| Formula | Symmetry | System | Method | Result | lab value |
|---|---|---|---|---|---|
| GaAlB₂Sb₄ | Amm2, No. 38 | - | GGA-PBEsol | formation energy 0.29 eV/atom | - |
| HfSn₃S₃Se₅ | P3m1, No. 156 | - | rev-vdW-DF2 | mean electron effective mass 0.53 m_e | - |
| Cd₄HgSeTe₄ | I4̄m2, No. 119 | - | PET-OMAD-S (machine-learned potential) | elastic constant C44 18.78 GPa; Poisson's ratio (Hill average) 0.359; longitudinal speed of sound in a polycrystal 3.076 km/s; transverse speed of sound in a polycrystal 1.442 km/s; elastic Debye temperature 150.6 K | - |
| Cu₃BiS₄ | I4̄2m, No. 121 | - | r²SCAN | density of states within about 0.4 eV of the Fermi level 0.590 states/eV per atom | - |
| Sr | Im3̄m, No. 229 | - | r²SCAN | bulk modulus 11 GPa | Sr (Fm-3m): bulk modulus 11.61 GPa |
| KAgCu₂Br₄ | I222, No. 23 | - | PET-OMat-S (machine-learned potential) | formation energy -0.77 eV/atom | - |
| Y2Sb | P4/nmm | - | SevenNet-l3i5 (machine-learned potential) | volume 28.4 Å³/atom | - |
| Ag₂SbS₃ | Imm2, No. 44 | - | GGA-PBEsol | density of states within about 0.2 eV of the Fermi level 0.296 states/eV per atom; shear modulus (Hill average) 11.25 GPa; Young's modulus (Hill average) 30.85 GPa; Poisson's ratio (Hill average) 0.371; longitudinal speed of sound in a polycrystal 3.231 km/s; transverse speed of sound in a polycrystal 1.465 km/s | - |
| Mn₄HgSTe₄ | R3m, No. 160 | lattice fixed to that of Mg₄HgSTe₄ | HSE12 | calculated band gap 1.20 eV | - |
| AsSeBr | P3m1, No. 156 | - | r2SCAN0 | calculated band gap 2.18 eV | - |
| Hf2Zr3Zn | P4/mmm | - | GGA-PBEsol | formation energy -0.07 eV/atom | - |
| SnSi₄Ge₂C₃ | Cm, No. 8 | - | PET-MAD-S 1.6 (machine-learned potential) | shear modulus (Hill average) 84.36 GPa; Young's modulus (Hill average) 208.0 GPa; highest zone-centre vibration of the computed cell 757.1 cm⁻¹; energy of mixing from SnSi4Ge5 and SnSi4C5 in the Imm2 structure 315.2 meV/atom; Poisson's ratio (Hill average) 0.233; Vickers hardness (empirical estimate) 12.74 GPa | - |
| AgInGa | Ima2 | - | PET-OMAD-S (machine-learned potential) | bulk modulus 66 GPa | - |
| Ag4Zn2Si2Se7S | P1 | - | r²SCAN | formation energy -0.49 eV/atom | - |
| Cd2HgZnSe4 | P-4m2 | - | r²SCAN | mean electron effective mass 0.07 m_e | - |
| Rb₃Ag₃Sb₂ | R3̄m, No. 166 | - | HSE | calculated band gap 1.82 eV | - |
| CuZn₂Ga | Pmm2, No. 25 | - | r²SCAN | electron-phonon coupling constant λ 0.390; electrons' mean free path at 300 K 14.41 nm | - |
| MgMoAu₂ | P4/mmm, No. 123 | lattice fixed to that of MgMoIr₂ | BLYP | density of states within about 0.2 eV of the Fermi level 0.463 states/eV per atom; mean Fermi velocity 5.280 10⁵ m/s | - |
| Cd₂OTe | I4̄2d, No. 122 | -1.5% (001) biaxial strain | r²SCAN | volume 23.6 Å³/atom | - |
| CaPbF₆ | Fm3̄m, No. 225 | at p = 8 GPa | GGA-PBEsol | lowest optical phonon at the zone centre (negative if imaginary) -108.0 cm⁻¹; mean electronic relative permittivity 2.119; long-wavelength refractive index (mean over directions) 1.456; birefringence (extraordinary less ordinary index) 0.000 | - |
| LiTiNO | P6̄m2, No. 187 | - | DFT-LDA | calculated smallest direct gap 0.634 eV | - |
| SrZn₂N₂ | P3̄m1, No. 164 | - | GGA-PBEsol | elastic constant C33 232.7 GPa; elastic constant C44 85.76 GPa; Poisson's ratio (Hill average) 0.224; longitudinal speed of sound in a polycrystal 6.135 km/s; transverse speed of sound in a polycrystal 3.659 km/s; elastic Debye temperature 509.6 K | - |
| Ir₄Bi₄TeSe₃ | R3, No. 146 | - | HSE | calculated band gap 0.99 eV | - |
| AgIn | P4/nmm, No. 129 | - | AM05 | volume 20.4 Å³/atom | - |